First-principles data

Formula; Case; Method; Remark; Energy relative to the polar phase [meV per 8-atom cell]
an NbOI2-type monolayer of NbOBr2; at +4% strain along the halogen-bridged axis with the other axis held, in a form with the cell's two metals shifted opposite ways, on the polar form's lattice; r2SCAN meta-GGA; not checked against measurements; 6.42
single NbOCl₂ sheet adopting the NbOI₂ crystal structure; at -2% strain along the halogen-bridged axis with the other axis held, in a form with no polar shift, on the polar form's lattice; HSE06 on r2SCAN+rVV10 geometries; not checked against measurements; 79.53